Calculated properties

DFT-PBE run on ThRh₂ (space group #194), (10-12)-oriented surface finished: work function Φ = 3.5 eV
DFT-r2SCAN run on HfTi₂ (space group #191), (10-11)-oriented surface finished: work function Φ = 3.9 eV
DFT-PBE run on ThAl2 (space group P6/mmm), (11-20) surface finished: work function Φ = 4.0 eV
r2SCAN+rVV10 run on Ba₅Ge₃H (space group #140), (112)-oriented surface finished: work function Φ = 2.0 eV
DFT-r2SCAN run on CsTaNbS₄ (space group #25), (010)-oriented surface finished: work function Φ = 0.7 eV
DFT-PBE run on ScAg₂Al (space group #225), (110)-oriented surface finished: work function Φ = 4.0 eV
DFT-r2SCAN run on SrPd₃ (space group #221), (110)-oriented surface finished: work function Φ = 3.2 eV
DFT-PBE run on ThRuB2 (space group Pnma), (101) surface finished: work function Φ = 2.7 eV
DFT-PBE run on CrB-type VB (space group #63), (131)-oriented surface finished: work function Φ = 3.8 eV
DFT-PBE run on CsCu₂S₂ (space group #139), (001)-oriented surface finished: work function Φ = 1.6 eV
DFT-PBE run on BaCo₂Si₂ (space group #139), (001)-oriented surface, non-spin-polarized finished: work function Φ = 1.6 eV
DFT-r2SCAN run on Ac (space group #225), (211)-oriented surface finished: work function Φ = 2.9 eV
r2SCAN+rVV10 run on NiSe2 (space group P-1), (1-10) surface, no spin finished: work function Φ = 5.2 eV
r2SCAN+rVV10 run on Tc₂H (space group #164), (0001)-oriented surface finished: work function Φ = 4.8 eV
DFT-r2SCAN run on RhCuGa2 (space group Cmme), (100) surface finished: work function Φ = 4.5 eV
DFT-r2SCAN run on La3Tl5 (space group Cmcm), (111) surface finished: work function Φ = 3.2 eV